Formula	Symmetry	Method	Remark	net magnetic moment μ [μB/atom]
LaIn5	Immm	r2SCAN+rVV10	-	0.00
Sc12Ni6Te	Im-3, #204	r2SCAN+rVV10	-	0.00
Y9Ga5S21	R3, #146	r2SCAN	-	0.00
Tl2SrO4	Pnma, #62	r2SCAN	-	0.00
MgHf15Ge16	Cm	r2SCAN	-	0.00
Y2Rh2Zn	Immm, #71	r2SCAN+rVV10	-	0.00
In4Sb3P	Pmm2	r2SCAN+rVV10	-	0.00
ordered Mg0.75Zn0.25Se	Pmn21, #31	r2SCAN+rVV10	-	0.00
Ca7GeMo8O32	P1, #1	r2SCANh	-	0.00
Zr5CuSn3	P63/mcm, #193	r2SCAN+rVV10	-	0.00
Ba3H5I	Cmcm, #63	r2SCAN+rVV10	-	0.00
HfOsSb	F-43m, #216	r2SCAN	-	0.00
BaSr3Zr4O12	Pm, #6	HSE06	-	0.00
Cs3KEu4Mo8O32	P1, #1	HSE06	the magnetic order is undecided	0.25
HfNb2C2	R-3m, #166	r2SCAN+rVV10	-	0.00
Co16GeO3(CO3)15	R32, #155	r2SCAN+U	-	0.00
Sr3Ge2O7	I4/mmm, #139	r2SCAN	-	0.00
Ca16NiSi7O32	P1	r2SCAN	the magnetic order is undecided	0.07
Ta3V7Si6	P-62m, #189	PBEsol	-	0.00
NiIn2O4	Imma, #74	HSE06	-	0.00
scheelite-type NaDyW2O8	I-4, #82	HSE06	4f moments left out	0.00
Ti2PtAl3	Cmmm, #65	r2SCAN	-	0.00
Nb3Sb2Te5	Pm-3m, #221	r2SCANh	-	0.00
Sc2Al3	Fdd2, #43	r2SCAN+rVV10	-	0.00
Pb2CdI6	P-31m, #162	r2SCAN+rVV10	-	0.00
Ti6Ga2C	P-3m1	r2SCAN	-	0.00
Th5BSb4	I4/m	r2SCAN+rVV10	-	0.00
Zr5CuBi3	P63/mcm, #193	r2SCAN+rVV10	-	0.00
MgAl2Se2S2	R-3m, #166	r2SCAN	-	0.00
RuCd8Ge7P16	I-4	r2SCANh	-	0.00
AlB2	P6/mmm, #191	r2SCAN	-	0.00
orthorhombic Ca2Ge	-	r2SCAN+rVV10	-	0.00